SCAN predicts that rock-salt titanium monocarbide has a density of states within about 0.2 eV of the Fermi level of 0.128 states/eV per atom.
DFT-r2SCAN predicts that CsTaS3 [P63mc] (+2% biaxial strain in the (0001) plane) has a volume of 29.9 Å³/atom.